First-principles data

| formula | symmetry | theory | width of hyperbolic range [eV] | mean interband ε2 from 800 to 2500 nm |
|---|---|---|---|---|
| La2AgAu4Zn3 | P-4m2 | r²SCAN | 0.00 | 45 |
| Sr$_2$Pt$_3$CuGa$_4$ | No. 115 | r²SCAN | 0.00 | 43 |
| Y5RhS4 | I4/mmm | r²SCAN | 0.00 | 23 |
| Y$_3$Mg$_3$RhPtCu | No. 174 | r²SCAN | 0.00 | 43 |
| Nb$_3$Rh$_3$Pt$_2$ | No. 47 | r²SCAN | 0.00 | 50 |
| Sc4IrPt5 | C2/m | r²SCAN | 0.00 | 44 |
| AmZn$_5$ | No. 191 | r²SCAN | 0.00 | 44 |
| SrMg2Al2 | I4/mmm | r²SCAN | 0.00 | 19 |